Ca$_{6}$ZrSe$_{2}$S$_{6}$ (Fm$\bar{3}$m) was studied in hybrid DFT (HSE06), where its density equals 3.004 g/cm³, its mean distance to the nearest neighbour equals 2.743 Å, its lattice constant a equals 11.47 Å and its mean distance from the Zr site to its 6 nearest neighbours equals 2.601 Å.